{"formula": "Cr6Zr7", "sg": "R-3m, #166", "xc": "DFT (PBEsol)", "density of states within about 0.4 eV of the Fermi level [states/eV per atom]": 1.167}
{"formula": "IrCo3Fe2Ti6", "sg": "I4mm, #107", "xc": "r2SCAN meta-GGA", "remark": "doubtful", "density of states within about 0.4 eV of the Fermi level [states/eV per atom]": 0.558, "spin polarisation near the Fermi level [%]": 50.90, "largest spin moment on one atom [μB]": 1.572}
{"formula": "Ti2ZrHfTe8", "sg": "P2/m, #10", "xc": "GAM", "density of states within about 0.4 eV of the Fermi level [states/eV per atom]": 0.466}
{"formula": "Al4CuPtCaSr", "sg": "P1, #1", "xc": "r2SCAN+SOC", "density of states within about 0.4 eV of the Fermi level [states/eV per atom]": 0.395}
{"formula": "Al2TiSr3O9", "sg": "P-3m1, #164", "case": "+1% uniaxial strain along [0001]", "xc": "r2SCAN meta-GGA", "density of states within about 0.4 eV of the Fermi level [states/eV per atom]": 0.539, "energy relative to the unstrained cell [meV/atom]": 0.853, "uniaxial stress, positive in tension [GPa]": 2.707}
{"formula": "PtCo3Se4S4", "sg": "C2/m, #12", "xc": "r2SCAN+rVV10", "density of states within about 0.4 eV of the Fermi level [states/eV per atom]": 0.540}
{"formula": "Pt7ScCa2P3", "sg": "I-4m2, #119", "xc": "HSE06 hybrid DFT", "density of states within about 0.4 eV of the Fermi level [states/eV per atom]": 0.236}
{"formula": "RhHfGe", "sg": "Pnma, #62", "xc": "DFT (PBEsol)", "density of states within about 0.4 eV of the Fermi level [states/eV per atom]": 0.609, "shear modulus (Hill average) [GPa]": 88.35, "Young's modulus (Hill average) [GPa]": 229.6, "Poisson's ratio (Hill average)": 0.299, "longitudinal speed of sound in a polycrystal [km/s]": 5.032, "transverse speed of sound in a polycrystal [km/s]": 2.692}
{"formula": "Ga2In2Au7", "sg": "C2/m, #12", "case": "at 15 GPa", "xc": "DFT (PBEsol)", "density of states within about 0.4 eV of the Fermi level [states/eV per atom]": 0.278}
{"formula": "Ti3Cu4SiGe", "sg": "P-62m", "xc": "DFT (PBEsol)", "density of states within about 0.4 eV of the Fermi level [states/eV per atom]": 0.528, "energy relative to the P-6 order [meV/atom]": 1.082}
{"formula": "GaNbZrC", "sg": "P3m1, #156", "xc": "vdW-DF-cx", "density of states within about 0.4 eV of the Fermi level [states/eV per atom]": 0.360}
{"formula": "Sn4Cu2NbZr", "sg": "Cm, #8", "xc": "DFT (PBEsol)", "density of states within about 0.4 eV of the Fermi level [states/eV per atom]": 0.336, "highest zone-centre vibration of the computed cell [cm⁻¹]": 223.1, "energy relative to the P4mm order [meV/atom]": -2.605}